First-principles data

formula & symmetry & case & theory & result \\
\hline
Mg3GeTe4 & I-42m & - & SevenNet-0 (machine-learned potential) & formation energy from the elements -0.6 eV atom⁻¹ \\
Ag2Ga2SeSTe2 & C2 & +0.5% biaxial strain in the (001) plane & MACE-MPA-0 (machine-learned potential) & elastic strain energy 0.228 meV/atom; half-trace of the in-plane stress tensor (compression negative) 0.266 GPa \\